At the DFT-PBEsol level, hexagonal Mn₃Ge (-2.25% [0001] uniaxial strain, lateral dimensions fixed) shows a lowest zone-center optical phonon frequency (negative if imaginary) of 129.6 cm^-1.
According to DFT-HSE06, tetragonal Zn₃IrAu₂ (P4/mmm, no. 123) has a lowest zone-center optical phonon frequency (negative if imaginary) of 51.10 cm^-1.
At the DFT (LDA) level, monoclinic YAlI₄ (C2/m, no. 12) (in the unit cell of YGaI₄) shows a lowest zone-center optical phonon frequency (negative if imaginary) of 35.67 cm^-1.
According to DFT-r2SCAN, rhombohedral InAlO₃ (R3m, no. 160) (+0.5% axial strain in the [112̄0] direction) has a lowest zone-center optical phonon frequency (negative if imaginary) of 188.3 cm^-1, an orientation-averaged phonon thermal conductivity at 300 K of 28.99 W m⁻¹ K⁻¹, a lattice contribution to the thermal conductivity normal to the c axis at 300 K of 30.87 W m⁻¹ K⁻¹, a c-axis component of the lattice thermal conductivity tensor at 300 K of 25.23 W m⁻¹ K⁻¹ and an average lattice thermal conductivity of the isotopically pure crystal at 300 K of 29.05 W m⁻¹ K⁻¹.
At the DFT-HSE06 level, tetragonal Ti₃Pt₂Si (P4/mmm, no. 123) shows a lowest zone-center optical phonon frequency (negative if imaginary) of 63.37 cm^-1.
At the PET-OMat-S (machine-learned potential) level, tetragonal Sc₂NiAg (P4/mmm, no. 123) shows a lowest zone-center optical phonon frequency (negative if imaginary) of 97.90 cm^-1.
At the rVV10 level, rhombohedral Ge₃Te₄ (R3̄m, no. 166) shows a lowest zone-center optical phonon frequency (negative if imaginary) of 17.99 cm^-1.
At the DFT-HSE06 level, TiCu2Al (Fm-3m) (-3% uniaxial strain along [110]) shows a lowest zone-center optical phonon frequency (negative if imaginary) of 144.0 cm^-1.
According to PET-OMAD-S (machine-learned potential), tetragonal MgZr₂Ir₃ (P4/mmm, no. 123) has a lowest zone-center optical phonon frequency (negative if imaginary) of 80.39 cm^-1.
At the DFT-HSE06 level, rhombohedral Ba₃Ca₃Bi₂SbH₃ (R32, no. 155) (under 8 GPa) shows a lowest zone-center optical phonon frequency (negative if imaginary) of 48.38 cm^-1.
According to DFT-r2SCAN, NaCl-type indium monoselenide (+2% axial strain in the [001] direction) has a lowest zone-center optical phonon frequency (negative if imaginary) of 59.56 cm^-1.
According to DFT-HSE06, cubic NbFe₅ (F4̄3m, no. 216) (under 6 GPa) has a lowest zone-center optical phonon frequency (negative if imaginary) of 156.4 cm^-1.
According to PET-MAD-S 1.6 (machine-learned potential), tetragonal Na₂GaF₅ (P4/mmm, no. 123) has a lowest zone-center optical phonon frequency (negative if imaginary) of -131.5 cm^-1.
At the optB88-vdW level, 4H-elemental silver ((0001) plane strained biaxially by -2%) shows a lowest zone-center optical phonon frequency (negative if imaginary) of 36.08 cm^-1.
At the MACE-MPA-0 (machine-learned potential) level, trigonal Au₉CdIn₂ (P3̄m1, no. 164) shows a lowest zone-center optical phonon frequency (negative if imaginary) of 34.01 cm^-1.
At the DFT-PBEsol level, orthorhombic Mg₂ZnCdPt₂O₈ (Imm2, no. 44) (-1% axial strain in the [010] direction) shows a lowest zone-center optical phonon frequency (negative if imaginary) of 107.3 cm^-1.
According to DFT-PBEsol, orthorhombic Be₂SnZn₂Te₅ (Imm2, no. 44) has a lowest zone-center optical phonon frequency (negative if imaginary) of 16.68 cm^-1.
According to MACE-MPA-0 (machine-learned potential), cubic TaRuPt₄ (F4̄3m, no. 216) has a lowest zone-center optical phonon frequency (negative if imaginary) of -60.12 cm^-1.
According to DFT-r2SCAN, rhombohedral nickel carbide (+2% [112̄0] uniaxial strain, lateral dimensions fixed) has a lowest zone-center optical phonon frequency (negative if imaginary) of 129.1 cm^-1.
According to DFT-r2SCAN, rhombohedral MgCdZn₃S₅ (R3m, no. 160) (+2% biaxial (0001) strain at constant perpendicular cell length) has a lowest zone-center optical phonon frequency (negative if imaginary) of 37.32 cm^-1, a ⟨ε_∞⟩ of 5.076, an orientationally averaged refractive index in the long-wavelength limit of 2.253 and a signed birefringence (n_ε − n_ω) of -0.029.
At the PET-OMat-S (machine-learned potential) level, L12 CoPt₃ (under +3.6% shear between [110] and [001]) shows a lowest zone-center optical phonon frequency (negative if imaginary) of 99.90 cm^-1.
According to DFT-PBEsol, monoclinic Cs₂Al₂N₂S (C2/m, no. 12) has a lowest zone-center optical phonon frequency (negative if imaginary) of 47.75 cm^-1, a ⟨ε_∞⟩ of 5.047 and an orientationally averaged refractive index in the long-wavelength limit of 2.247.
According to DFT-HSE06, KNaS (Pnma) (on the lattice of KCuS) has a lowest zone-center optical phonon frequency (negative if imaginary) of -119.2 cm^-1.
At the PET-MAD-S 1.6 (machine-learned potential) level, rhombohedral InSc₃O₆ (R3̄, no. 148) shows a lowest zone-center optical phonon frequency (negative if imaginary) of 137.6 cm^-1, an orientation-averaged phonon thermal conductivity at 300 K of 9.490 W m⁻¹ K⁻¹, a lattice contribution to the thermal conductivity normal to the c axis at 300 K of 10.86 W m⁻¹ K⁻¹, a c-axis component of the lattice thermal conductivity tensor at 300 K of 6.755 W m⁻¹ K⁻¹ and an average lattice thermal conductivity of the isotopically pure crystal at 300 K of 9.496 W m⁻¹ K⁻¹.
At the DFT-HSE06 level, rhombohedral RbNa₄AuP₂ (R3̄m, no. 166) shows a lowest zone-center optical phonon frequency (negative if imaginary) of 43.76 cm^-1.
According to DFT-HSE06, tetragonal In₂AsN (P4/mmm, no. 123) has a lowest zone-center optical phonon frequency (negative if imaginary) of -202.7 cm^-1.
According to r2SCAN+D3(BJ), rhombohedral TaNb₃S₈ (R3m, no. 160) has a lowest zone-center optical phonon frequency (negative if imaginary) of 107.9 cm^-1.
According to DFT-HSE06, LiInTe2 (P-3m1) (-0.75% uniaxial strain along [11-20]) has a lowest zone-center optical phonon frequency (negative if imaginary) of 82.84 cm^-1.
According to DFT-HSE06, Mg3BeSe2Te2 (R3m) has a lowest zone-center optical phonon frequency (negative if imaginary) of 37.64 cm^-1.
According to PET-OMAD-S (machine-learned potential), tetragonal Cu₂IrHg (P4/mmm, no. 123) has a lowest zone-center optical phonon frequency (negative if imaginary) of 94.23 cm^-1.
According to HSEsol, trigonal CaBePH (P3m1, no. 156) has a lowest zone-center optical phonon frequency (negative if imaginary) of 229.8 cm^-1.
At the DFT-PBEsol level, orthorhombic BaAu₂GeSe₄ (I222, no. 23) shows a lowest zone-center optical phonon frequency (negative if imaginary) of 21.30 cm^-1, an orientation-averaged phonon thermal conductivity at 300 K of 0.611 W m⁻¹ K⁻¹ and an average lattice thermal conductivity of the isotopically pure crystal at 300 K of 0.613 W m⁻¹ K⁻¹.